DFT results

* PuCa2Br6 (space group R-3, rhombohedral): HSE06 hybrid DFT calculated smallest direct gap 1.75 eV